First-principles data

Task: estimate the LDA result for a two-dimensional crystal of Cd₂MgCl₆ (space group C2/m, No. 12) (3 layers).
Answer: calculated minimum direct band gap 3.631 eV

Q: What does HSE06 give for a slab cut parallel to the (110) plane of Rb₂TeO₂F₄ (about 10 Å thick ({10-10} on the underlying hexagonal axes), with Tl for the outermost Rb)?
A: The calculated minimum direct band gap is 4.564 eV.